DFT results

HfTiV2Ge2 in Cmmm was studied in optPBE-vdW, where its density of states within about 0.4 eV of the Fermi energy equals 0.655 states/eV per atom. Within HSE, InB2As3 in P63/m is found to have a density of states within about 0.4 eV of the Fermi energy of 0.133 states/eV per atom. Within TM, Nb6TiC2N5 in Imm2, orthorhombic is found to have a density of states within about 0.4 eV of the Fermi energy of 0.438 states/eV per atom. Within SCAN, WN in P6_3mc, hexagonal ((0001) in-plane biaxial strain of +1.6%) is found to have a density of states within about 0.4 eV of the Fermi energy of 0.345 states/eV per atom. Al4Cu2NiRh in Imma, orthorhombic was studied in HSE, where its density of states within about 0.4 eV of the Fermi energy equals 0.238 states/eV per atom. Within HSE, MoV3C4 in Imma, orthorhombic is found to have a density of states within about 0.4 eV of the Fermi energy of 0.430 states/eV per atom. VNbF6 in I4/mmm, tetragonal was studied in GGA-PBEsol, where its density of states within about 0.4 eV of the Fermi energy equals 0.514 states/eV per atom and its maximum site-projected spin moment equals 2.236 Bohr magnetons. LuSe5 in Cmcm, orthorhombic ((010) biaxial strain, ε_∥ = +3%, ε_⊥ = 0) was studied in optB88-vdW, where its density of states within about 0.4 eV of the Fermi energy equals 0.604 states/eV per atom.